Compound & Space group & System & Functional & Calculated E$_{g}$^dir [eV] \\
\hline
CdHg$_{2}$Se$_{2}$Te (110) surface & Cmc2$_{1}$ & 13.2 Å thick layer & hybrid DFT (HSE06) & 1.317 \\
ordered Ga$_{0.5}$Al$_{0.5}$Bi (110) surface & I$\bar{4}$2d & 6.7 Å thick layer & hybrid DFT (HSE06) & 0.676 \\